First-principles data

Within PBEsol on HSE06 geometries, a vacancy on the C sublattice in 4H-carborundum (4H polytype, charge +1, spin 1/2, on the quasi-cubic site of C, about Cs symmetry, nucleus: Si with 3 C at 1.86 to 1.91 Å, 3.04 Å from the atom with the most spin) (remark: the isotropic part lacks core polarization) is found to have an isotropic ²⁹Si hyperfine coupling a of -97.1 MHz and an axial ²⁹Si hyperfine coupling b (A∥ = a + 2b) of -12.4 MHz.
Within hybrid DFT (HSE06), W in an interstitial position in elemental silicon (Si) (charge +1, spin 1/2, about C3v symmetry, nucleus: Si with 4 Si at 2.34 to 2.47 Å and 1 W at 2.44 Å, 2.44 Å from the atom with the most spin, mean of 3 alike) (remark: sensitive to the k-mesh; the isotropic part lacks core polarization) is found to have an isotropic ²⁹Si hyperfine coupling a of 7.44 MHz and an axial ²⁹Si hyperfine coupling b (A∥ = a + 2b) of -1.43 MHz.
Within DD-PBE0 on HSE06 geometries, a defect pair of an As-for-Si substitution and F in an interstitial position in α-quartz silicon(IV) oxide (space group P3_221) (charge -1, spin 1/2, about C1 symmetry, nucleus: Si with 4 O at 1.59 to 1.63 Å, 3.04 Å from the atom with the most spin) (remark: this charge is never the stable one; the isotropic part lacks core polarization) is found to have an isotropic ²⁹Si hyperfine coupling a of 9.56 MHz and an axial ²⁹Si hyperfine coupling b (A∥ = a + 2b) of 0.55 MHz.
Within r2SCAN on HSE06 geometries, Ta in an interstitial position in beta-trisilicon tetranitride (charge +2, spin 3/2, about S6 symmetry, nucleus: Si with 4 N at 1.73 to 1.74 Å, 5.76 Å from the atom with the most spin, mean of 6 alike) (remark: the isotropic part lacks core polarization) is found to have an isotropic ²⁹Si hyperfine coupling a of -0.38 MHz and an axial ²⁹Si hyperfine coupling b (A∥ = a + 2b) of -0.11 MHz.